an optimally tuned hybrid with spin-orbit coupling predicts that CsCuWTe4 (I-4) has a theoretical electronic band gap of 1.2 eV. DFT-HSE06 gives Be27S26 (F-43m) a theoretical electronic band gap of 2.8 eV. DFT-HSE06 gives orthorhombic Sr₂Mn₂O₄Se (Pnma, No. 62) a theoretical electronic band gap of 2.9 eV. In the lab, AgSbO3 (phase not stated) shows a band gap of 2.3 eV. DFT-HSE06 predicts that cubic AgSbO₃ (silver antimonate) (F4̄3m, No. 216) has a theoretical electronic band gap of 1.9 eV. DFT-HSE06 gives monoclinic Hf₃Zr₃O₁₀Se₂ (P2₁/c, No. 14) a theoretical electronic band gap of 1.6 eV. evGW0 predicts that SrCaHf2O6 (R3) has a theoretical electronic band gap of 7.1 eV. DFT-r2SCAN predicts that cubic ZrTaTc₂ (Fm3̄m, No. 225) has a theoretical electronic band gap of 0.0 eV. DFT-r2SCAN predicts that trigonal Ti₂Au₄N (P3̄m1, No. 164) (without spin polarization) has a theoretical electronic band gap of 0.0 eV. DFT-HSE06 gives CsSeH (Cmc21) a theoretical electronic band gap of 3.8 eV. DD-RSH-CAM with spin-orbit coupling predicts that Al2TeS4 (I4/m) has a theoretical electronic band gap of 2.9 eV. DFT-HSE06 predicts that cubic ReTeSe (F4̄3m, No. 216) has a theoretical electronic band gap of 0.6 eV. GW (G0W0 from r²SCAN) gives monoclinic GeWO₄ (C2/m, No. 12) (start: r²SCAN) a theoretical electronic band gap of 1.2 eV. DFT-r2SCAN gives ErBO3 (R-3c) (remark: 4f levels left out) a theoretical electronic band gap of 6.0 eV. DFT-HSE06 predicts that tetragonal Cu₂HgSiO₄ (I4̄2m, No. 121) has a theoretical electronic band gap of 0.0 eV. DD-r²SCANH with spin-orbit coupling predicts that trigonal Lu₂O₂(CN₂) (P3̄m1, No. 164) has a theoretical electronic band gap of 6.1 eV. DD-r²SCANH with spin-orbit coupling gives trigonal LaCdPSe (P3m1, No. 156) a theoretical electronic band gap of 2.3 eV.